{"formula": "InGaZnO4 (amorphous, low density, 4.75 g/cm³)", "case": "In atom (with a share of the trapped electrons; neighbours O at 2.12, 2.18 and 2.18 Å; nearest metal Zn at 2.49 Å; 4.74 Å from the defect) at interstitial H (charge -1; as a hydroxyl; nearest metals Zn at 2.4 Å, In at 2.7 Å, In at 2.8 Å, Zn at 2.9 Å and In at 2.9 Å)", "xc": "r²SCAN", "remark": "such values missed their lab check, which had only other elements; a learned potential made the glass; metals trap two of the electrons, and in HSE06 such forms are almost never as stable as charge +1; includes a lasting rearrangement of the glass", "¹¹⁵In quadrupolar coupling constant C_Q [MHz]": -422, "quadrupolar asymmetry": 0.35}